{"compound": "BiInSb2Te6", "space_group": "C2", "system": "C2 order with 58% unlike pairs", "method": "r2SCAN", "remark": "doubtful: it includes the strain energy of another functional's geometry", "energy relative to the Imm2 order with 67% unlike pairs [meV/atom]": 1.706}